Crystal & Case & Method & Remark & Result \\
\hline
substitutional Sn on one Si site 4.6 Å below the Si-terminated NiSi₂(111) surface & - & RPBE on rescaled rev-vdW-DF2 geometries & the same calculation in rev-vdW-DF2 missed its lab check on pure metals & Sn-for-Si substitution energy vs. α-Sn(s) and Si(s) 1.27 eV \\
B in place of one N atom in the top plane of the TiN(100) surface & - & r²SCAN+rVV10 on rescaled rev-vdW-DF2 geometries & the same calculation in rev-vdW-DF2 missed its lab check on pure metals & substitution energy (B taken from gaseous BH3 minus 3/2 H2, N returned to gaseous NH3 minus 3/2 H2) 0.68 eV; E_segr from a like site at 4.3 Å depth to this site (negative if exothermic) -0.05 eV \\
As in place of one Si atom in the top plane of the Si-terminated C49-TiSi2(021) surface & axes a < c < b & RPBE on rescaled rev-vdW-DF2 geometries & the same calculation in rev-vdW-DF2 missed its lab check on pure metals; the real surface would probably be partly covered by its own adatoms & reaction energy of As-for-Si substitution by AsH₃ gas, with 3/2 H₂(g) and solid Si as by-products -1.37 eV; E_segr from a like site at 5.4 Å depth to this site (negative if exothermic) -1.35 eV \\
one In atom filling a monovacancy 1.8 Å beneath the Cu(100) surface & - & BEEF-vdW on rescaled rev-vdW-DF2 geometries & the same calculation in rev-vdW-DF2 missed its lab check on pure metals & reaction energy of In-for-Cu substitution by InH₃ gas, with 3/2 H₂(g) and solid Cu as by-products -1.55 eV; E_segr from a like site at 5.4 Å depth to this site (negative if exothermic) 0.15 eV \\